r²SCAN gives NSnZr₃ (Cmcm) a volume of 18 A^3/atom. r²SCAN gives antiperovskite InNNi₃ a volume of 11 A^3/atom.